DFT results

[HSEsol] rhombohedral CoAuSn₄ [#166], (112̄0) slab, 13.4 Å slab (remark: doubtful: it includes the strain energy of another functional's geometry): surface energy γ = 0.78 J/m²